Calculated properties

| compound | theory | entropy change from separated reactants to the transition state on the singlet potential energy surface at 298 K and 1 bar [J/(mol K)] | ΔE_ZPE (singlet TS minus separated reactants) [kJ mol⁻¹] |
|---|---|---|---|
| reaction of Co(CH₂CHCH₂)(CO)₃ with HI to form CoI(CO)₃ and CH₃CHCH₂ in the gas phase | ωB97X-D3(BJ) | -142.4 | -0.1 |